Cs2CoFeS4 (Fddd, No. 70) by r2SCAN+rVV10 => average Bader charge of Cs 0.83 e, average Bader charge of Co 0.87 e, average Bader charge of Fe 1.11 e, average Bader charge of S -0.91 e
Cs2Sr2PuO6 (C2/m, No. 12) by r2SCAN+U => average Bader charge of Cs 0.83 e, average Bader charge of Sr 1.59 e, average Bader charge of Pu 2.60 e, average Bader charge of O -1.24 e
Zr6Sn2O (P4/mnc, No. 128) by r2SCAN => average Bader charge of Zr 0.79 e, average Bader charge of Sn -1.62 e, average Bader charge of O -1.52 e
MnP2S8 (P-1, No. 2) by r2SCAN+rVV10 => average Bader charge of Mn 1.35 e, average Bader charge of P 1.58 e, average Bader charge of S -0.56 e
Ca2AuGa3 (Cm, No. 8) by r2SCAN => average Bader charge of Ca 1.38 e, average Bader charge of Au -1.38 e, average Bader charge of Ga -0.46 e
PuNb2O8 (C2/m, No. 12) by r2SCAN+U => average Bader charge of Pu 2.82 e, average Bader charge of Nb 2.82 e, average Bader charge of O -1.06 e
RbGeSbS4 (P2_1/c, No. 14) by r2SCAN+rVV10 => average Bader charge of Rb 0.85 e, average Bader charge of Ge 1.41 e, average Bader charge of Sb 1.30 e, average Bader charge of S -0.89 e
Ra2CaOsO6 (Fm-3m) by r2SCAN => average Bader charge of Ra 1.63 e, average Bader charge of Ca 1.57 e, average Bader charge of Os 2.53 e, average Bader charge of O -1.23 e
Ca2NiIrSn4 (Amm2) by r2SCAN => average Bader charge of Ca 1.37 e, average Bader charge of Ni -0.70 e, average Bader charge of Ir -1.55 e, average Bader charge of Sn -0.12 e
Ba3Au9Sn2 (Immm) by r2SCAN => average Bader charge of Ba 1.37 e, average Bader charge of Au -0.57 e, average Bader charge of Sn 0.50 e
C14H14MoO6 (P-1, No. 2) by r2SCAN+rVV10 => average Bader charge of Mo 1.43 e, average Bader charge of H 0.09 e, average Bader charge of C 0.32 e, average Bader charge of O -1.20 e
Na2SnGeSe4 (Pmn2_1, No. 31) by r2SCAN+rVV10 => average Bader charge of Na 0.85 e, average Bader charge of Sn 0.90 e, average Bader charge of Ge 1.04 e, average Bader charge of Se -0.91 e
Sc4Ir5Ga (P4/mmm, No. 123) by r2SCAN => average Bader charge of Sc 1.63 e, average Bader charge of Ir -1.46 e, average Bader charge of Ga 0.75 e
Sr10Bi3Sb3 (P-62m) by r2SCAN+rVV10 => average Bader charge of Sr 1.30 e, average Bader charge of Bi -2.04 e, average Bader charge of Sb -2.09 e
Cd4Te3S (Pmm2, No. 25) by r2SCAN+rVV10 => average Bader charge of Cd 0.69 e, average Bader charge of Te -0.61 e, average Bader charge of S -0.93 e
SrCu2SnSe4 (I222, No. 23) by r2SCAN+rVV10 => average Bader charge of Sr 1.56 e, average Bader charge of Cu 0.33 e, average Bader charge of Sn 1.26 e, average Bader charge of Se -0.87 e